Simulation summary

Q: What does DD-r²SCAN give for the (P_Si–Hᵢ) defect complex in 4H-SiC (P6₃mc) (Si_h site, net magnetic moment 1 μB at q = +1 and 0 μB at q = 0, not the lowest-energy form but a metastable one at q = 0) (remark: one charge is never the lowest (negative U); such barriers missed their lab check, and real ones can be far lower)?
A: The Marcus-theory energy barrier to electron capture, initial charge +1 is 0.81 eV, the classical h⁺ capture barrier (CCD curve crossing, q_initial = 0) is 0.57 eV and the Marcus-theory energy barrier to hole capture, initial charge 0 is 0.46 eV.

Task: estimate the r²SCAN result for C on Si's site next to a vacancy of Si in diamond cubic Si (Fd-3m) (net spin 1 μB at charge -1 and 0 μB at charge -2) (remark: the spin is unsure; other motions may carry the capture; the carrier moves to other atoms on the way, and a lower barrier may exist; one charge would lose its carrier to a band; such barriers missed their lab check, and real ones can be far lower).
Answer: Marcus-theory energy barrier to hole capture, initial charge -2 0.36 eV

Q: What does DD-r²SCAN give for V_Ga in monoclinic Ga₂O₃ (Ga site with O coordination number 4 and average bond distance 1.84 Å, supercell moment 3 μB for charge +2, 2 μB for charge +1) (remark: the same atoms are lower as another defect; the spin is unsure; such barriers missed their lab check, and real ones can be far lower)?
A: The Marcus-theory energy barrier to electron capture, initial charge +2 is 1.63 eV.

Q: What does HISS give for Os_Si in alpha-quartz SiO₂ (total spin moment of 1 μB in the +1 charge state and 0 μB in the 0 charge state) (remark: the spin is unsure; such barriers missed their lab check, and real ones can be far lower)?
A: The Marcus-theory energy barrier to hole capture, initial charge 0 is 1.23 eV.